| Compound | Symmetry | System | Method | Remark | Result |
|---|---|---|---|---|---|
| ZrTa5Mo6 | Immm | (001) surface, 13.6 Å film | BLYP | - | mean density of states in a window of roughly ±0.2 eV centred on EF 0.923 states/eV per atom |
| YMnNiGe2(100) surface | I-4m2, No. 119 | 8.0 Å thick | GGA-PBEsol | - | mean density of states in a window of roughly ±0.2 eV centred on EF 0.776 states/eV per atom; near-EF spin polarization -22.05 %; maximum atom-resolved spin moment 3.315 Bohr magnetons |
| Mg6CuZn | I4/mmm, No. 139 | - | EV93 | - | mean density of states in a window of roughly ±0.2 eV centred on EF 0.372 states/eV per atom |
| CrRu3 | P63/mmc, No. 194 | - | DFT-LDA | - | mean density of states in a window of roughly ±0.2 eV centred on EF 1.050 states/eV per atom |
| Fe5Co4(110) surface | I4/mmm, No. 139 | 11.9 Å thick | r²SCAN | - | mean density of states in a window of roughly ±0.2 eV centred on EF 0.532 states/eV per atom; near-EF spin polarization -55.60 %; maximum atom-resolved spin moment 3.064 Bohr magnetons |
| YScAu2Ge2 | P3m1, No. 156 | - | GGA-PBEsol | - | mean density of states in a window of roughly ±0.2 eV centred on EF 0.291 states/eV per atom; Voigt–Reuss–Hill shear modulus 52.80 GPa; Young's modulus (Voigt–Reuss–Hill average) 136.4 GPa; C11 199.0 GPa; C12 109.4 GPa; C13 62.70 GPa |
| LaCu2SnSb | P4/nmm | (110) surface, 4.4 Å film | r2SCAN+SOC | doubtful | mean density of states in a window of roughly ±0.2 eV centred on EF 0.483 states/eV per atom |
| Fe2Rh6B(111) surface | Fm-3m, No. 225 | 13.4 Å thick | GGA-PBEsol | - | mean density of states in a window of roughly ±0.2 eV centred on EF 0.801 states/eV per atom; near-EF spin polarization 4.30 %; maximum atom-resolved spin moment 3.301 Bohr magnetons |
| NbNiAs(001) surface | Pnma, No. 62 | 10.8 Å thick | GGA-PBEsol | - | mean density of states in a window of roughly ±0.2 eV centred on EF 0.596 states/eV per atom |
| Sc2ZrPd(110) surface | P4/mmm, No. 123 | 9.3 Å thick | r²SCAN | - | mean density of states in a window of roughly ±0.2 eV centred on EF 0.904 states/eV per atom |
| ScPt5Zn4 | P4/mmm | - | GGA-PBEsol | - | mean density of states in a window of roughly ±0.2 eV centred on EF 0.321 states/eV per atom; Voigt–Reuss–Hill shear modulus 73.59 GPa; Young's modulus (Voigt–Reuss–Hill average) 195.8 GPa; C11 304.8 GPa; C12 114.1 GPa; C13 163.6 GPa |
| La3Ru2Cu4 | C2/m | - | GGA-PBEsol | - | mean density of states in a window of roughly ±0.2 eV centred on EF 0.621 states/eV per atom |
| Nb5Ru3 | P4/mmm | (110) surface, 4.5 Å film | GGA-PBEsol | - | mean density of states in a window of roughly ±0.2 eV centred on EF 1.243 states/eV per atom |
| HfMoSi4 | P4/mmm | - | r²SCAN | - | mean density of states in a window of roughly ±0.2 eV centred on EF 0.250 states/eV per atom |
| Hf2CN | I41/amd | (101) surface, 8.1 Å film | rMS-RPBEl | - | mean density of states in a window of roughly ±0.2 eV centred on EF 0.178 states/eV per atom |
| Pd2AuBi | Fm-3m | (110) surface, 7.0 Å film | HISS | - | mean density of states in a window of roughly ±0.2 eV centred on EF 0.301 states/eV per atom |
| TaMo2CN2 | P-6m2, No. 187 | - | HISS | - | mean density of states in a window of roughly ±0.2 eV centred on EF 0.248 states/eV per atom |
| W4B3 | C2/m, No. 12 | - | r2SCAN+SOC | - | mean density of states in a window of roughly ±0.2 eV centred on EF 0.425 states/eV per atom |
| Mg2LaPd(110) surface | Cmcm, No. 63 | 11.9 Å thick | rev-vdW-DF2 | - | mean density of states in a window of roughly ±0.2 eV centred on EF 0.795 states/eV per atom |
| Mg2Tl | P-62m | (10-10) surface, 7.0 Å film | rVV10+SOC | doubtful | mean density of states in a window of roughly ±0.2 eV centred on EF 0.393 states/eV per atom |
| InAl5 | P4/mmm | (110) surface, 10.4 Å film | HSE | - | mean density of states in a window of roughly ±0.2 eV centred on EF 0.379 states/eV per atom |
| YbH2O2Cl(010) surface | P21/m, No. 11 | 3.5 Å thick | GGA-PBEsol | doubtful: the average over energy may be far from the value at the Fermi level itself, and can even change the other way | mean density of states in a window of roughly ±0.2 eV centred on EF 3.249 states/eV per atom |
| lautite (CuAsS) | - | (110)-oriented surface, 7.1 Å thick | r²SCAN | - | mean density of states in a window of roughly ±0.2 eV centred on EF 0.140 states/eV per atom |
| Y6AuSe5(010) surface | C2/m, No. 12 | 18.2 Å thick | r²SCAN | - | mean density of states in a window of roughly ±0.2 eV centred on EF 0.374 states/eV per atom |
| CaMg6Y2(11-20) surface | P6/mmm, No. 191 | 13.5 Å thick | HSE | - | mean density of states in a window of roughly ±0.2 eV centred on EF 0.851 states/eV per atom |
| NbW3Mo2(110) surface | P4/mmm, No. 123 | 8.9 Å thick | GGA-PBEsol | - | mean density of states in a window of roughly ±0.2 eV centred on EF 0.686 states/eV per atom |
| MgScHf | - | thin film exposing the (100) face, thickness ≈ 8 Å, In substituted for the outermost Mg | GGA-PBEsol | - | mean density of states in a window of roughly ±0.2 eV centred on EF 1.184 states/eV per atom |
| Mg2Ga | P-62m | (10-10) surface, 20.1 Å film | HSE | - | mean density of states in a window of roughly ±0.2 eV centred on EF 0.259 states/eV per atom |
| BaYCo4P4(101) surface | P4/mmm, No. 123 | 14.1 Å thick | HISS | - | mean density of states in a window of roughly ±0.2 eV centred on EF 0.228 states/eV per atom |
| FePt | C2/m | (100) surface, 4.3 Å film | PBEsol+SOC | - | mean density of states in a window of roughly ±0.2 eV centred on EF 1.008 states/eV per atom; maximum atom-resolved spin moment 2.976 Bohr magnetons; largest absolute orbital contribution to an atom's magnetic moment 0.064 Bohr magnetons |
| SnGe3 | Imm2, No. 44 | - | r²SCAN | - | mean density of states in a window of roughly ±0.2 eV centred on EF 0.031 states/eV per atom |
| In2AlSb3(010) surface | Cmc21, No. 36 | 9.1 Å thick | HISS | doubtful | mean density of states in a window of roughly ±0.2 eV centred on EF 0.333 states/eV per atom |